{"formula": "SnPbCd2K4", "sg": "Amm2", "xc": "PET-OMAD-S (machine-learned potential)", "elastic Debye temperature [K]": 137.6}
{"formula": "Rb2MgCl2I2", "sg": "I4/mmm", "xc": "DFT (PBEsol)", "elastic Debye temperature [K]": 152.6}
{"formula": "Au3In5Sb", "sg": "Imm2", "xc": "DFT (PBEsol)", "elastic Debye temperature [K]": 166.0}
{"formula": "CaSiO3", "sg": "Cmcm", "xc": "DFT (r2SCAN)", "elastic Debye temperature [K]": 945.0, "observed": "CaSiO3 (wollastonite, P-1): Debye temperature = 594 K (from elastic constants)"}
{"formula": "Ba4SSe3", "sg": "R-3m", "xc": "DFT (PBEsol)", "elastic Debye temperature [K]": 221.9}
{"formula": "Ga2Ni4La2Ca", "sg": "C2/m", "xc": "DFT (PBEsol)", "elastic Debye temperature [K]": 248.3}
{"formula": "NbTa2", "sg": "I4/mmm", "xc": "DFT (PBEsol)", "elastic Debye temperature [K]": 268.4}
{"formula": "Ba4GeTeIBr", "sg": "P2/m", "xc": "SG4", "elastic Debye temperature [K]": 154.6}
{"formula": "AgScSrSSe2", "sg": "Cmcm", "xc": "PET-OMat-S (machine-learned potential)", "elastic Debye temperature [K]": 265.2}
{"formula": "Rh2As2TeSe", "sg": "P2_1", "xc": "BEEF-vdW", "elastic Debye temperature [K]": 363.0}
{"formula": "Cu2Fe3Ni3", "sg": "Cmmm", "xc": "PET-OMat-S (machine-learned potential)", "elastic Debye temperature [K]": 429.0}
{"formula": "Ag2SbTe2Se", "sg": "Cmc2_1", "xc": "DFT (r2SCAN)", "elastic Debye temperature [K]": 84.37}
{"formula": "AgPtRu2", "sg": "R3m", "xc": "DFT (PBEsol)", "elastic Debye temperature [K]": 368.4}
{"formula": "PtPd5Cr2", "sg": "I4/mmm", "xc": "DFT-LDA", "remark": "not the ground state", "elastic Debye temperature [K]": 393.2}
{"formula": "GaIn4As2Sb3", "sg": "Imm2", "xc": "DFT (PBEsol)", "elastic Debye temperature [K]": 213.4}
{"formula": "ScYK2Te8", "sg": "P422", "xc": "hybrid DFT (HSE06)", "elastic Debye temperature [K]": 190.0}
{"formula": "kesterite SnZnAgCuS4", "xc": "MACE-MPA-0 (machine-learned potential)", "elastic Debye temperature [K]": 249.1}
{"formula": "GaNa2BO4", "sg": "I-4", "xc": "DFT (PBEsol)", "elastic Debye temperature [K]": 548.1}
{"formula": "Sc3Ir2Cu", "sg": "Cmmm", "xc": "DFT (PBEsol)", "elastic Debye temperature [K]": 328.1}
{"formula": "Cd5HgS3Se3", "sg": "Cm", "xc": "PET-OMAD-S (machine-learned potential)", "elastic Debye temperature [K]": 182.4}
{"formula": "Ga3AlFe6Re6", "sg": "Fmm2", "xc": "PET-OMat-S (machine-learned potential)", "elastic Debye temperature [K]": 310.7}
{"formula": "RhIrW2", "sg": "I4/mmm", "xc": "DFT (PBEsol)", "elastic Debye temperature [K]": 431.2}
{"formula": "IrCa2Sr", "sg": "Cmcm", "xc": "DFT (PBEsol)", "elastic Debye temperature [K]": 194.1}
{"formula": "Sn2In2O7", "sg": "C2/m", "xc": "MACE-MPA-0 (machine-learned potential)", "elastic Debye temperature [K]": 321.7}
{"formula": "Zr3Sc5Pb8", "sg": "Cm", "xc": "PET-OMAD-S (machine-learned potential)", "elastic Debye temperature [K]": 181.0}